formula  space group  case  method  ΔE_sub [eV]
CoRhAl6  P-6m2  Si substituting for Al (next to 3 Rh), 1 in 24  DFT-PBE  0.68